First-principles data

compound  symmetry  system  functional  result
tetragonal calcium rhodium germanide CaRhGe3  I4mm, tetragonal  -  PBEsol  resistivity–mean free path product in the basal plane 20.29 10⁻¹⁶ Ω m²; ρλ figure of merit for c-axis transport 13.71 10⁻¹⁶ Ω m²; polycrystalline Poisson's ratio ν (Hill average) 0.346; longitudinal acoustic velocity (polycrystalline average) 4.655 km s⁻¹; shear sound speed (polycrystalline) 2.259 km s⁻¹; elastic Debye temperature θ_D 283.1 K
tetragonal barium gold indium silicide BaAuIn2Si  I4mm, tetragonal  -  PBEsol  resistivity–mean free path product in the basal plane 16.39 10⁻¹⁶ Ω m²; ρλ figure of merit for c-axis transport 41.23 10⁻¹⁶ Ω m²; polycrystalline Poisson's ratio ν (Hill average) 0.296; longitudinal acoustic velocity (polycrystalline average) 3.546 km s⁻¹; shear sound speed (polycrystalline) 1.908 km s⁻¹; elastic Debye temperature θ_D 218.6 K
tetragonal BaZn intermetallic  P4/mmm, tetragonal  at the lattice parameters of BaMg  PBEsol  resistivity–mean free path product in the basal plane 16.31 10⁻¹⁶ Ω m²; ρλ figure of merit for c-axis transport 16.54 10⁻¹⁶ Ω m²
rhombohedral La2Ir3Ga intermetallic  R-3m, rhombohedral  -  PBEsol  resistivity–mean free path product in the basal plane 18.93 10⁻¹⁶ Ω m²; ρλ figure of merit for c-axis transport 22.33 10⁻¹⁶ Ω m²; polycrystalline Poisson's ratio ν (Hill average) 0.359; longitudinal acoustic velocity (polycrystalline average) 4.057 km s⁻¹; shear sound speed (polycrystalline) 1.901 km s⁻¹; elastic Debye temperature θ_D 240.4 K
tetragonal rhodium zinc silicide Rh2ZnSi  P4/mmm, tetragonal  at the lattice parameters of Rh2ZnAl  PBEsol  resistivity–mean free path product in the basal plane 12.24 10⁻¹⁶ Ω m²; ρλ figure of merit for c-axis transport 23.89 10⁻¹⁶ Ω m²
Ti2ZrZn  P4mm  -  r2SCAN  resistivity–mean free path product in the basal plane 9.775 10⁻¹⁶ Ω m²; ρλ figure of merit for c-axis transport 15.83 10⁻¹⁶ Ω m²
tetragonal Ir2ZnGa intermetallic  P4/mmm, tetragonal  -  r2SCAN  resistivity–mean free path product in the basal plane 10.95 10⁻¹⁶ Ω m²; ρλ figure of merit for c-axis transport 11.62 10⁻¹⁶ Ω m²
hcp Cd  P63/mmc  -  optB86b-vdW  resistivity–mean free path product in the basal plane 12.64 10⁻¹⁶ Ω m²; ρλ figure of merit for c-axis transport 11.85 10⁻¹⁶ Ω m²